Compound	Symmetry	System	Functional	Remark	Result
Mg5La2Sc	I4/mmm	(100) surface, 12.5 Å film	r2SCAN	doubtful: the cell's symmetry or starting geometry may have kept it from a lower structure	film thickness measured between the outermost atomic centers 10.25 Å
Ca2NH	R-3m	(11-20) surface, 3.5 Å film	HSE06	-	film thickness measured between the outermost atomic centers 1.481 Å; minimum distance between any two atoms 2.186 Å
SrAc2S2H4	I4/mmm	(100) surface, 4.2 Å film	HSE06	-	film thickness measured between the outermost atomic centers 4.349 Å; minimum distance between any two atoms 2.346 Å
Au3BaSi(11-20) surface	R3m, rhombohedral	film thickness 16.9 Å	r2SCAN	doubtful: the cells may differ in a second way, such as a distortion that only some of them made, so their differences needn't come from the stated change	film thickness measured between the outermost atomic centers 16.18 Å; minimum distance between any two atoms 2.347 Å
HfTeH2(11-20) surface	R3m, rhombohedral	film thickness 10.6 Å	HSE06	-	film thickness measured between the outermost atomic centers 9.822 Å; minimum distance between any two atoms 1.875 Å
LiHTe(110) surface	Pmc21, orthorhombic	film thickness 3.7 Å	PBEsol	-	film thickness measured between the outermost atomic centers 3.151 Å; minimum distance between any two atoms 1.676 Å
beta-TeO3(10-10) surface	-	film thickness 4.3 Å	HSE06	-	film thickness measured between the outermost atomic centers 5.083 Å; minimum distance between any two atoms 1.751 Å
IrCuK2H6(11-20) surface	P-3m1, trigonal	film thickness 5.6 Å	HSE06	-	film thickness measured between the outermost atomic centers 4.681 Å; minimum distance between any two atoms 1.675 Å
Rb2HOCl(010) surface	P21/m, monoclinic	film thickness 6.6 Å	HSE06	-	film thickness measured between the outermost atomic centers 5.620 Å; minimum distance between any two atoms 0.961 Å
Rb2HOBr(010) surface	P21/m, monoclinic	film thickness 11.0 Å	HSE06	-	film thickness measured between the outermost atomic centers 9.977 Å; minimum distance between any two atoms 0.957 Å
Al3Ag3Co(11-20) surface	R3m, rhombohedral	film thickness 5.7 Å	r2SCAN	-	film thickness measured between the outermost atomic centers 4.282 Å; minimum distance between any two atoms 2.267 Å
Cu2O(100) surface	P43212, tetragonal	film thickness 3.7 Å	r2SCAN	doubtful: a label or description may not fit the structure that was computed	film thickness measured between the outermost atomic centers 4.550 Å
InHBr(010) surface	C2/m, monoclinic	film thickness 13.1 Å	PBEsol	-	film thickness measured between the outermost atomic centers 10.73 Å; minimum distance between any two atoms 0.762 Å
LiNd2O3H	Immm	(010) surface, 5.5 Å film	PBEsol	-	film thickness measured between the outermost atomic centers 4.261 Å; minimum distance between any two atoms 1.713 Å
YRuSn3	I4mm	(100) surface, 4.7 Å film	r2SCAN	doubtful: the cells may differ in a second way, such as a distortion that only some of them made, so their differences needn't come from the stated change	film thickness measured between the outermost atomic centers 4.018 Å; minimum distance between any two atoms 2.593 Å
KHBr2(11-20) surface	P63/mmc, hexagonal	film thickness 5.1 Å	HSE06	-	film thickness measured between the outermost atomic centers 3.106 Å; minimum distance between any two atoms 1.694 Å